Simulation summary

Task: estimate the r2SCAN-D4//ωB97X-D3(BJ) result for the gas-phase dissociative ionization e⁻ + ZnMePh → ZnMe + Ph⁺ + 2 e⁻ (remark: not checked against measurements).
Answer: thermodynamic energy threshold E$_{thr}$ at 0 K 11.54 eV

Q: What does LC-ωPBE-D3(BJ)/SMD//B3LYP-D4 give for aqueous Si–N cleavage of the Si(NHSiH$_3$)(OH)$_2$-NHSiH$_3$ cluster model of SiN_x with water as the reactant and H$_3$PO$_4$ as the promoter (associative pathway, 3 additional explicit waters, etchant concentration 1 mol/L) (remark: this method missed its lab check; the change with temperature is unreliable; ωB97M-V's Si-N barriers are far below those from measured etch rates)?
A: The log10 of the per-bond transition state theory rate in s⁻¹ at 80 °C in 1 M etchant is 3.6 and the log10 of the per-bond transition state theory rate in s⁻¹ at 160 °C in 1 M etchant is 3.2.

Q: What does HSE06 give for a Co interstitial in monoclinic HfO$_2$ (spin magnetic moments of 1 and 2 μB in charge states +2 and +1, respectively)?
A: The configuration coordinate displacement ΔQ for the +2/+1 transition is 2.14 amu^½ Å and the ΔR$_{max}$ between charge states +2 and +1 is 0.15 Å.

Task: estimate the rev-vdW-DF2//r2SCAN+rVV10 result for the reaction Ru(tmm)(CO)3 → Ru(tmm)(CO)2* + CO (Ru(tmm)(CO)3 = tricarbonyl(trimethylenemethane)ruthenium) at a full inhibitor layer of HCOOH (bound by HCOOH + OH* → CHO2* + H2O; 4.1 per nm²) on amorphous SiO2 with 4.1 OH per nm² (1.45 nm² cell) (remark: not checked against measurements; one patch of a glass that a learned potential made; the separated products may be too high; the slab has a lower form).
Answer: ΔE, separated reactants → separated products 1.51 eV

Q: What does r2SCAN+rVV10 give for the reaction SiH2Cl* + H* → SiH2* + HCl(g) (elimination from an adsorbed fragment; the group's Cl leaves with the other site's H, and its Si atom bonds to that site) at two neighbouring top atoms (C-SiH2Cl and C-H) on (000$\bar{1}$)-oriented 4H-SiC with an otherwise H-saturated surface (in-plane supercell area of 0.98 nm²)?
A: The final length of the Si-C bond formed in the reaction is 1.95 Å.

Task: estimate the rev-vdW-DF2 result for Mo(N(CH3)2)2(NH2) adsorbed on Mo/N-terminated β-Mo2N(001).
Answer: Bader charge on the adsorbate (net) -0.32 e, adsorbate-induced work function change, one adsorbate per 1.08 nm² -0.94 eV and largest harmonic frequency of the adsorbed species 3423 cm⁻¹

Q: What does harmonic transition-state theory on rev-vdW-DF2 give for the reaction NbBr5* + H* → NbBr4* + HBr* on Si-terminated NbSi2(10-12) (remark: this method missed its lab check on barriers; a lower path, on which other bonds change too, may exist; probably too high; only an estimate, as no saddle converged; further bonds break past the saddle)?
A: The log10 of the forward rate coefficient in s⁻¹ per surface site at 200 °C, for unit coverages of the reactants is -0.8, the log10 of the forward rate coefficient in s⁻¹ per surface site at 300 °C, for unit coverages of the reactants is 1.9, the log10 of the forward rate coefficient in s⁻¹ per surface site at 400 °C, for unit coverages of the reactants is 3.9 and the log10 of the reverse rate constant in s⁻¹ at 300 °C, per site at unit coverages is 7.0.

Q: What does rev-vdW-DF2 on r2SCAN+rVV10 geometries give for one Mo atom on free-standing monolayer h-BN with a four-atom hole (one N and its three neighbours) whose 6 rim atoms are replaced by O (remark: the same calculation in r2SCAN+rVV10 missed its lab check; the top is a crossing of two electronic states)?
A: The E$_{TS}$ − E$_{free}$ atom for penetration through the sheet is 0.41 eV and the transition-state energy of through-layer migration, adatom on the pristine layer as reference is 0.66 eV.

Task: estimate the HSE06-D3(BJ)//r2SCAN+rVV10 result for the reaction Mo(PhEt)2 → Mo(PhEt)* + PhEt (Mo(PhEt)2 = bis(ethylbenzene)molybdenum) at a full inhibitor layer of butanal (bound by butanal → C4H8O*; 0.9 per nm²) on amorphous Si$_3$N$_4$ with 4.3×10¹⁴ cm⁻² NH$_2$ and 4.3×10¹⁴ cm⁻² NH (A = 1.16 nm² per cell) (remark: not checked against measurements; from a constrained structure, not a true saddle; its edge-sharing tetrahedra may be unusually reactive; one patch of a glass that a learned potential made; the slab has a lower form).
Answer: apparent barrier (transition state vs. separated reactants) 0.36 eV and inhibitor-induced shift in transition-state energy (inhibited minus uninhibited surface, each at its best site) -0.34 eV

Task: estimate the PBE0-D3(BJ)//ωB97X-D3(BJ) result for an intermediate minimum on the potential energy surface for the gas-phase ligand exchange NbF$_5$ + TiCl$_4$ → NbClF$_4$ + TiCl$_3$F (singlet, both breaking and forming bonds present) (remark: not checked against measurements).
Answer: enthalpy change from the free reactants at 298 K -28.1 kJ mol⁻¹

Task: estimate the LC-ωPBE-D3(BJ)/SMD//B3LYP-D4 result for In-O bond breaking by H2O in the water-solvated In(OH)$_2$(H$_2$O)-OIn(OH)$_2$(H$_2$O) cluster model of In$_2$O$_3$ (hydrolysis in pure H₂O, 3 explicit waters in addition to the reactants) (remark: this method missed its lab check; includes the metal's uptake of water; the metal may hold too few waters; forms with a further bridge, which can be much lower, were left out).
Answer: Gibbs free energy of the reactant complex relative to the separated reactants at 25 °C -37.8 kJ mol⁻¹, Gibbs free energy of activation for In–O bond cleavage at 25 °C relative to the separated reactants 1.8 kJ mol⁻¹ and G$_{rel}$ of the product complex (25 °C, reference: infinitely separated reactants) -0.9 kJ mol⁻¹

Q: What does r2SCAN+rVV10 give for one HF molecule in porous organosilicate glass (SiCOH) with a CH3:Si ratio of 2:3 (Si$_{27}$C$_{18}$O$_{45}$H$_{54}$ model) (diffusion bottleneck in a single cell, its center 2.18 Å from the closest atom of the guest-free glass, closest contact d(H···H) = 2.25 Å) (remark: the glass is a bond-switching model; a lower path may be missing)?
A: The jump distance is 2.4 Å, the largest shift in position of a glass atom from before to after the hop is 0.6 Å, the single-hop migration barrier from the shallower site (coarser settings) is 0.19 eV and the single-jump E$_a$ from the more stable side (coarser settings) is 0.25 eV.

Q: What does r2SCAN-D4//ωB97X-D3(BJ) give for the gas-phase ion-pair formation e⁻ + SnMe3(NSi2H6) → SnMe3⁺ + NSi2H6⁻ + e⁻ (remark: not checked against measurements)?
A: The thermodynamic energy threshold E$_{thr}$ at 0 K is 7.03 eV.

Q: What does harmonic transition-state theory on RPBE//rev-vdW-DF2 give for the reaction Ru(cod)(CO)3* + O* → Ru(CO)3* + cyclo[CH(O)CH2CH2CHCHCH2CH2CH]* on Ru(0001) (cod: 1,5-cyclooctadiene) (remark: the barrier may be too low, as DFT didn't follow the whole path; a much lower path may exist; only an estimate, as no saddle converged)?
A: The log10 of the reverse rate constant in s⁻¹ at 300 °C, per site at unit coverages is -10.4.

Q: What does r2SCAN+rVV10 give for wurtzite GaN with La on 16.7% of the cation sites ((0001) film at +1% biaxial strain, one quasi-random Ga40La8N48 cell) (remark: not checked against measurements)?
A: The lattice parameter a is 3.346 Å and the unit-cell edge c is 5.293 Å.

Q: What does optB88-vdW//rev-vdW-DF2 give for CH$_3$CN on (010)-oriented NiSi with a mixed Ni/Si terminating layer (crystal axes chosen so that b < a < c) (remark: the same calculation in rev-vdW-DF2 missed its lab check)?
A: The binding energy to the surface (negative if bound) is -1.73 eV and the ΔE$_f$ (vs. CH$_4$(g), NH$_3$(g), H$_2$(g)) is 1.57 eV.

Task: estimate the PBEsol on HSE06 geometries result for the model's 72 O atoms bonded to three Al in the amorphous Al2O3 in a stack of As-terminated GaAs(001) capped with Al$_2$O$_3$ (remark: atoms' shifts narrowly missed their lab check; one small model of the interface).
Answer: mean initial-state O 1s binding energy shift relative to the average in the amorphous Al$_2$O$_3$ interior 0.09 eV, minimum initial-state O 1s core-level shift relative to the mean line inside the amorphous Al$_2$O$_3$ -1.17 eV and maximum O 1s binding-energy shift in the initial-state approximation, referenced to the mean in the amorphous Al$_2$O$_3$ interior 1.03 eV

Task: estimate the HSE06 ΔSCF on r2SCAN geometries result for an O atom (of a hydroxyl; neighbours Zn at 2.08 Å (which has 4 O), In at 2.17 Å (5 O), In at 2.31 Å (5 O); H at 1.009 Å; 1.01 Å from the defect) at interstitial H (charge +1; as a hydroxyl; nearest metals Zn at 2.4 Å, In at 2.5 Å, In at 2.6 Å, In at 2.7 Å and In at 2.7 Å) in amorphous oxide with a metal composition of In:Ga:Zn = 4:1:1 (remark: a learned potential made the glass; without the cell's charged background, about 0.2 eV higher per unit of positive charge).
Answer: oxygen 1s core-level binding energy minus its mean value in the film without defects 1.21 eV

Q: What does r2SCAN-D4//ωB97X-D3(BJ) give for the gas-phase dissociative ionization e⁻ + GeMe3(SiH3) → GeMe2(SiH3)⁺ + CH3 + 2 e⁻ (remark: not checked against measurements)?
A: The thermodynamic energy threshold E$_{thr}$ at 0 K is 9.62 eV.

Task: estimate the ωB97M-V/SMD//B3LYP-D4 result for TS3 for Si–N bond cleavage in Si(NH$_2$)$_3$-N(CH$_3$)SiH$_3$ (SiCN cluster model) by aqueous HF$_2$⁻ (3 further explicit waters, etchant at 1 mol/L, associative path; at this point: H transfer).
Answer: WBI(Si–N_leaving) 0.39, IAO atomic charge at the Si centre 1.77 e and q$_{IAO}$(leaving N) -0.82 e

Q: What does PBEsol with a finer k-mesh on r2SCAN+rVV10 geometries give for a shorted capacitor of tetragonal (P4mm) BaTiO3 (001) between SrO-ended SrRuO3(001) electrodes (17 cation planes thick, ending in TiO2, cubic perovskite SrRuO3 strained to fit the film, abrupt single-domain model, with Hf in place of all the outermost cations at its top interface, polarized away from the top interface) (remark: the same calculation in HSE06 missed its lab check; a band edge may be pinned at the Fermi level)?
A: The Φ$_n$ (P pointing away from the interface) is 0.74 eV, the conduction-band offset from the electrode Fermi level (P toward the interface) is 0.14 eV, the Φ$_p$ (P pointing away from the interface) is 1.06 eV and the p-type Schottky barrier with polarisation pointing towards the interface is 1.66 eV.

Q: What does PBEsol give for Si on Cu's site in CuAl in C2/m (the 2a Cu site, cell with β = 125°) (remark: not checked against measurements)?
A: The formation energy above that of the most favorable Si site, at the Cu-rich extreme where the formation energy of a native defect falls to zero is 0.78 eV, the formation energy above that of the most favorable Si site, at the Al-rich extreme where the formation energy of a native defect falls to zero is 0.00 eV and the ΔE$_f$ relative to the most stable Si site (midpoint chemical potentials) is 0.31 eV.

Q: What does PBE0-D3(BJ)//ωB97X-D3(BJ) give for the gas-phase dissociative ionization e⁻ + Te(NH2)(NEtMe) → Te(NEtMe) + NH2⁺ + 2 e⁻ (remark: not checked against measurements)?
A: The thermodynamic energy threshold E$_{thr}$ at 0 K is 13.23 eV.

Q: What does transition-state theory on r2SCAN+rVV10 give for the reaction Ru(tmm)(CO)3 → Ru(tmm)(CO)2* + CO* (Ru(tmm)(CO)3 = tricarbonyl(trimethylenemethane)ruthenium) at a full inhibitor layer of 3-hexyne (bound by hexyne → C6H9* + ½ H2; 3.4 per nm²) on clean Co(0001) surface (cell footprint 1.47 nm², gas pressure set to 10 Pa) (remark: not checked against measurements; from a constrained structure, not a true saddle; the top may be a constrained point on the way into the layer; with estimated vibrations)?
A: The log10 of the pre-exponential factor for the reaction from the adsorbed state in s⁻¹ at 250 °C is 11.3 and the lg(k/s⁻¹) for the reaction starting from the adsorbed state, 250 °C is -11.8.